| Formula | Case | Functional | Remark | Thermochemical onset at 0 K [eV] |
|---|---|---|---|---|
| dissociative electron attachment to gas-phase SrBr2 yielding Br⁻ and SrBr | - | PBE0-D3(BJ)//ωB97X-D3(BJ) | not checked against measurements | 0.98 |
| gas-phase ion-pair formation e⁻ + GaCl(NMe3) → Ga(NMe3)⁺ + Cl⁻ + e⁻ | - | PBE0-D3(BJ)//ωB97X-D3(BJ) | not checked against measurements | 6.01 |
| gas-phase electron-impact dissociative ionization NiH + e⁻ → Ni⁺ + H + 2e⁻ | - | r²SCAN-D4//ωB97X-D3(BJ) | not checked against measurements; the double hybrid and the other functionals disagree | 11.08 |
| gas-phase dissociative electron attachment e⁻ + BH(NHMe)2 → BH(NHMe) + NHMe⁻ | - | ωB97M-V//ωB97X-D3(BJ) | not checked against measurements | 4.91 |
| gas-phase dissociative ionization e⁻ + AlH2(OtBu) → AlH(OtBu) + H⁺ + 2 e⁻ | - | r²SCAN-D4//ωB97X-D3(BJ) | not checked against measurements | 16.99 |
| gas-phase dissociative ionization e⁻ + ZrF4(thf) → ZrF3(thf)⁺ + F + 2 e⁻ | thf: tetrahydrofuran | PBE0-D3(BJ)//ωB97X-D3(BJ) | not checked against measurements | 12.08 |
| gas-phase dissociative ionization e⁻ + CH2NMe2 → NMe2 + CH2⁺ + 2 e⁻ | parent molecule: dimethylaminomethyl radical | PBE0-D3(BJ)//ωB97X-D3(BJ) | not checked against measurements | 14.54 |
| electron-impact fragmentation of CClI2 gas into the cation CI2⁺ and the atomic anion Cl⁻ | - | B2GP-PLYP-D3(BJ)//ωB97X-D3(BJ) | not checked against measurements | 7.61 |